YPtNi [P-62m], (10-10) slab, 5.9 Å slab
functional: DFT-HSE06
work function: 3.44 eV

rock-salt indium monoarsenide [Fm-3m], (110) slab, 12.0 Å slab
functional: DFT (LDA)
work function: 4.85 eV
measured: InAs (F-43m): work function 4.9 eV (single crystal, (110) face, cleaved facet)

AgIn8 [I4/mmm], (100) slab, 9.8 Å slab
functional: r2SCAN+SOC
work function: 3.98 eV

RuZn2Si, thin film exposing the (10-10) face, around 10 Å in thickness, indices relative to the ordered structure's axes, outermost Ru exchanged for Co
functional: DFT (LDA)
work function: 4.15 eV